[r²SCAN and HSE06] triclinic Sr2RhRuO8 (P1) (remark: signs depend on the cell's orientation): d21 coefficient = -11.5 pC/N, d22 coefficient = 16.0 pC/N, d23 coefficient = -2.2 pC/N, d24 coefficient = -0.7 pC/N, d25 coefficient = -7.0 pC/N, d26 coefficient = -3.7 pC/N
[HSE06 + SOC] tetragonal Hg4TeSe2S (I-42m), electrons in the conduction band: Seebeck coefficient (1e+18 cm⁻³ doping, 900 K) = -63 uV/K, Seebeck coefficient (1e+19 cm⁻³ doping, 900 K) = -86 uV/K
[r²SCAN + SOC] orthorhombic Bi3InO7 (C2221), electrons in the conduction band (remark: The undoped crystal's own electrons and holes change the coefficient by 10 μV/K or more up to 10¹⁹ per cm³ at 300 K, up to 10²⁰ at 600 K and up to 10²¹ at 900 K, and the second set's often at heavier doping and lower temperature too. Those values hang on the gap, and on giving electrons and holes the same relaxation time. r2SCAN usually makes a gap too narrow. HSE06 gives these bands a gap of 0.39 eV): maximum PF/τ at 300 K = 22 ×10¹⁰ W/(m K² s), maximum PF/τ at 600 K = 26 ×10¹⁰ W/(m K² s), maximum PF/τ at 900 K = 16 ×10¹⁰ W/(m K² s)
[r²SCAN + SOC] tetragonal Cd2SeS (I-42d): S (undoped, τ ∝ 1/DOS, 900 K) = -676 uV/K
[r2SCAN meta-GGA] LaCuSi (P63/mmc): ρ (I ∥ a) at 300 K = 37 μΩ cm, ρc(300 K) = 140 μΩ cm
[r²SCAN+U] monoclinic Ba2V3O9 (P21), temperature: 300 K: upper cut-off frequency enclosing 50% of the integrated spectral thermal conductivity κ(ω) for 100 nm grains = 57 cm^-1, upper cut-off frequency enclosing 90% of the integrated spectral thermal conductivity κ(ω) for 100 nm grains = 403 cm^-1
[HSE06 hybrid DFT] cubic Ta3Al2C (P4132), Ta 4f7/2 core-level photoemission: core-level binding energy referenced to the Fermi level = 22.51 eV
[r²SCAN+U] tetragonal CoGaTeO6 (P42nm): minimum Co–O interatomic distance = 1.91 Å, minimum Te–O interatomic distance = 1.92 Å, minimum Ga–O interatomic distance = 1.94 Å